Simulation summary

Ruddlesden-Popper phase Ca4Zr3O10, relaxed to zero stress
functional: DFT (LDA)
remark: not checked against measurements; the Ruddlesden-Popper cell can't hold tilts that may lower it
energy relative to 3 perovskite CaZrO3 + 1 rock-salt CaO: 324.8 meV per formula unit